Computed values

gas-phase formation of MoClF5 and HF from MoF6 and HCl by protonolysis | transition-state theory with Eckart tunneling on r2SCAN-D4//ωB97X-D3(BJ) (remark: the same calculation in ωB97M-V missed its lab check on rates; part of the path wasn't followed, so the barrier may be higher) | log10 of the rate constant in cm³ molecule⁻¹ s⁻¹ (100 °C, high-pressure limit): -23.9 | log10 of the rate constant in cm³ molecule⁻¹ s⁻¹ (200 °C, high-pressure limit): -21.5 | log10 of the rate constant in cm³ molecule⁻¹ s⁻¹ (300 °C, high-pressure limit): -20.0 | log10 of the rate constant in cm³ molecule⁻¹ s⁻¹ (400 °C, high-pressure limit): -18.8
the gas-phase reaction WF6 + SiH(OSiH3)3 → WHF5 + SiF(OSiH3)3, second reactant: a molecular model of a hydride; surface modeled: silica | transition-state theory with Eckart tunneling on PW6B95-D3(BJ)//ωB97X-D3(BJ) (remark: not checked against measurements) | log10 of the rate constant in cm³ molecule⁻¹ s⁻¹ (100 °C, high-pressure limit): -27.5 | log10 of the rate constant in cm³ molecule⁻¹ s⁻¹ (200 °C, high-pressure limit): -24.9 | log10 of the rate constant in cm³ molecule⁻¹ s⁻¹ (300 °C, high-pressure limit): -23.2 | log10 of the rate constant in cm³ molecule⁻¹ s⁻¹ (400 °C, high-pressure limit): -21.9
insertion SiCl(CH3)3(g) + SiCl2(g) → CH3SiCl(CH3)SiCl2CH3(g) | transition-state theory with Eckart tunneling on PBE0-D3(BJ)//ωB97X-D3(BJ) (remark: the same calculation in ωB97M-V missed its lab check on rates; may be far slower at low pressure) | log10 of the rate constant in cm³ molecule⁻¹ s⁻¹ (100 °C, high-pressure limit): -27.8 | log10 of the rate constant in cm³ molecule⁻¹ s⁻¹ (200 °C, high-pressure limit): -25.2 | log10 of the rate constant in cm³ molecule⁻¹ s⁻¹ (300 °C, high-pressure limit): -23.5 | log10 of the rate constant in cm³ molecule⁻¹ s⁻¹ (400 °C, high-pressure limit): -22.3
the gas-phase silylation Pt(MeCp)(CH3)3 + Si2H6 → Pt(MeCp)(SiH3)(CH3)2 + SiH3CH3 | transition-state theory with Eckart tunneling on PW6B95-D3(BJ)//ωB97X-D3(BJ) (remark: not checked against measurements; part of the path wasn't followed, so the barrier may be higher; a far lower saddle may exist) | log10 of the rate constant in cm³ molecule⁻¹ s⁻¹ (100 °C, high-pressure limit): -38.0 | log10 of the rate constant in cm³ molecule⁻¹ s⁻¹ (200 °C, high-pressure limit): -33.4 | log10 of the rate constant in cm³ molecule⁻¹ s⁻¹ (300 °C, high-pressure limit): -30.4 | log10 of the rate constant in cm³ molecule⁻¹ s⁻¹ (400 °C, high-pressure limit): -28.3